1. AlCuMg (Imma, #74): optB88-vdW theoretical electronic band gap 0.00 eV
2. SrIrGa3 (I4mm): SevenNet-l3i5 (machine-learned potential) polycrystalline shear modulus in the Voigt-Reuss-Hill approximation 14.34 GPa, E_VRH 39.76 GPa, C11 82.63 GPa, C12 28.29 GPa, C13 57.31 GPa, C33 95.31 GPa
3. TiLa2CaO6 (C2/m, #12): HSE06+BSE (remark: doubtful) electron–hole binding energy of the lowest direct excitonic state 0.689 eV, first bright exciton energy EX 4.491 eV, BSE refractive index at 589 nm 2.248
4. Pt5Co (P-62m, #189): HSE03 (remark: doubtful: the run may have ended in a false, metastable or unconverged electronic or spin state) N(E) within ~0.2 eV of EF 0.800 states/eV per atom, spin polarisation in the vicinity of the Fermi level -62.51 %, largest atomic spin magnetic moment 2.526 μ_B
5. Mn3MgSeSTe2 (Pm, #6): HSEsol (remark: not the ground state) theoretical electronic band gap 1.51 eV
6. Sn2MgCaO6 (R3, #146): rigid-ion Morse (force field) polycrystalline shear modulus in the Voigt-Reuss-Hill approximation 65.76 GPa, E_VRH 170.2 GPa, highest phonon frequency at q = 0 for the cell used in the calculation 743.7 1/cm, ΔH_mix relative to CaSnO3 (R-3) and MgSnO3 (R-3) 16.58 meV per atom, Voigt-Reuss-Hill Poisson ratio ν_VRH 0.294, polycrystalline longitudinal elastic wave velocity vl 6.507 km/s
7. SnSr2O2Se2 (C2/m, #12): DFT (r2SCAN) (remark: doubtful) average electron effective mass 0.29 m0
8. InZnCsBr5Cl (P1, #1): DFT (PBEsol) volume per atom 35.3 Å^3/atom